{"compound": "Mg₂Zr₂Sc", "space_group": "I4/mmm", "method": "PBEsol", "formation enthalpy [eV/atom]": 0.00}
{"compound": "MgCdTe₂", "space_group": "Cm", "system": "Cm-ordered, unlike-pair fraction 54%", "method": "BEEF-vdW", "remark": "doubtful: it includes the strain energy of another functional's geometry", "formation enthalpy [eV/atom]": -0.66}
{"compound": "C12H8AgN5O3", "space_group": "C2", "system": "at 3 GPa", "method": "r2SCAN+D3(BJ)", "electron effective mass [m0]": 1.87}
{"compound": "Ta₂Ir₅Co", "space_group": "Amm2", "method": "PBEsol", "mean atomic volume [Å³ per atom]": 14.2}